Formula, Symmetry, Theory, Magnetic moment enhancement for a volume increase of 1% [%]
NiAl2GeO6, R3, r2SCAN+U, 0.00